DFT results

* Pd6MoMg (P4/mmm): BEEF-vdW average DOS within approximately ±0.4 eV of the Fermi level 0.614 states/eV per atom
* SnGe5S4Se8, 2D sheet: HSE06 electron affinity 5.4 eV
* GaNi2P, film, in (010) orientation,, thickness ≈ 8 Å, indices referred to the ordered cell, Sb substituted for the outermost P: PBEsol average DOS within approximately ±0.2 eV of the Fermi level 0.436 states/eV per atom
* Pd9Cr2Nb (P4/mmm), neutral antisite palladium on the niobium sublattice, vs. pure elements, 48 atoms/cell: SevenNet-0 (machine-learned potential) ΔEf 1.3 eV
* AgAu4Pd4, film, in (100) orientation,, thickness ≈ 8 Å, indices referred to the ordered cell, Cu substituted for the outermost Au: HSE06 calculated Eg 0.0 eV
* CdLi2SiTe2Se2 (C2): PBEsol calculated Eg 1.5 eV
* Y4P3Se (I4/mmm), neutral phosphorus monovacancy (site 1 of 2), 32 atoms per supercell: OFR2 average DOS within approximately ±0.4 eV of the Fermi level 0.265 states/eV per atom
* Ca4Ag2CN (Amm2): r2SCAN calculated density 3.948 g/cc, ⟨dNN⟩ 2.551 Å, a-axis length 4.984 Å, unit-cell edge length b 3.554 Å, unit-cell parameter c 19.09 Å, mean separation ⟨d⟩ between nitrogen and its 6 closest neighbors 2.455 Å